CrAu₂O₂ (space group P3̄m1) (+1% (0001) biaxial strain) was studied in MS-PBEl (remark: doubtful), where its density of states within about 0.2 eV of the Fermi level equals 0.357 states/eV per atom. Within HSE06, SnPdMg₄ (space group I422) (fixed Mg₄PdAl cell) is found to have a lowest optical phonon at the zone centre (negative if imaginary) of 87.70 cm⁻¹. Within PBEsol, BeMn₃Ta₂ (space group R3̄m) is found to have an energy of formation of -0.28 eV per atom. Within PBEsol, ScNaSeTe (space group R3m) is found to have a lowest optical phonon at the zone centre (negative if imaginary) of 107.1 cm⁻¹.